Simulation summary

## CmFe2AsN [Cmcm]
r2SCAN meta-GGA results
ΔH_f: -0.72 eV per atom

## lithium indium aluminum sulfide Li2InAlS4 [I-4]
DD-r2SCANH with spin-orbit coupling results
smallest vertical gap relative to the band gap E_g, both from DD-r2SCANH: 0.00 eV

## BeSO4·H2O [Cc]
DFT (PBE) results
V/N: 10.8 Å3/atom

## intermetallic ZrTaOs2Ir2 [P4/mmm]
r2SCAN meta-GGA results
crystal density: 18.24 g/cc
energy relative to competing phases: 218 meV/atom
E_coh per atom: 7.73 eV per atom
total DOS at the Fermi energy: 0.77 per eV per atom